DFT results

Compound & Symmetry & Method & Result & measured \\
\hline
Bi2I2MgTe3 & P-3m1, #164 & r2SCAN+rVV10 & formation energy per atom -0.61 eV/atom & - \\
LaNaO8W2 & I-4, #82 & r²SCAN & mass density 6.57 g/cm^3; energy above the convex hull of competing phases -33 meV/atom; cohesive energy (E_coh) 6.39 eV/atom & - \\
CoPdP & P4/nmm & r²SCAN & net magnetic moment μ 0.00 μB/atom & - \\
Pt9Si & Cmmm & r²SCAN & formation energy per atom -0.17 eV/atom & - \\
BiF6NaPb & P3, #143 & r²SCAN & mass density 7.23 g/cm^3; energy above the convex hull of competing phases -1 meV/atom; cohesive energy (E_coh) 3.97 eV/atom & - \\
InO16Sb4Y3 & P2, #3 & a calculation of effective masses (r2SCAN on HSE06's structure, without spin-orbit coupling) & average effective mass of holes 4.59 m₀; electron effective mass for density of states calculations 0.38 m₀; m*e along the lightest axis 0.37 m₀; electron effective mass in the heaviest direction 0.42 m₀; CB to CB+1 separation ΔE at the CBM k-point 1.68 eV; hole density-of-states effective mass 5.63 m₀ & - \\
B2BaS4 & P4/nbm, #125 & HSE06 & theoretical minimum vertical gap between the valence and conduction bands 3.36 eV & - \\
GeP2Zn & Pmc21, #26 & r²SCAN & theoretical minimum vertical gap between the valence and conduction bands 0.69 eV & GeP2Zn (phase not stated): smallest direct gap 2.46 eV (120 K, thermoreflectance) \\